Within WC, Mg5Zr4 (space group I4/mmm) (remark: doubtful: it includes the strain energy of another functional's geometry) is found to have an energy of formation of 0.02 eV/atom. Hf2SnSiO8 (space group Cmm2) was studied in r2SCAN, where its volume equals 11.1 Å³/atom. ZrTi2GeO8 (space group Cm) (external pressure of 10 GPa) was studied in PBEsol, where its volume equals 11.3 Å³/atom. Li2ZnSiO4 (space group C2/m) was studied in PBEsol, where its energy of formation equals -2.20 eV/atom. Ti2MnIr2PdSn2 (space group P-4m2) was studied in PET-OMat-S (machine-learned potential), where its shear modulus (Hill average) equals 61.09 GPa, its Young's modulus (Hill average) equals 163.6 GPa, its elastic constant C11 equals 231.0 GPa, its elastic constant C12 equals 114.2 GPa, its elastic constant C13 equals 154.4 GPa and its elastic constant C33 equals 220.2 GPa. Within SCAN, Mg2NiLi (space group Fm-3m) is found to have an energy of formation of -0.11 eV/atom. Cs2HgSnS4 (space group C2) was studied in rSCAN (remark: doubtful: it includes the strain energy of another functional's geometry), where its energy of formation equals -0.88 eV/atom. Within r2SCAN+rVV10, CoPtBr6 (space group C2/m) (spin-polarized, FM) is found to have an energy of formation of -0.66 eV/atom. FeNi7 (space group P-6m2) was studied in MACE-MPA-0 (machine-learned potential), where its lowest optical phonon at the zone centre (negative if imaginary) equals 134.0 cm⁻¹. Within HSE06, NiAs-type NbS (-1.5% [11-20] uniaxial strain) is found to have a calculated band gap of 0.00 eV. ZrCoSi3 (space group Cmmm) was studied in PBEsol, where its lowest optical phonon at the zone centre (negative if imaginary) equals 98.89 cm⁻¹. Zn6LaSc (space group P4/mmm) was studied in r2SCAN, where its energy of formation equals -0.26 eV/atom.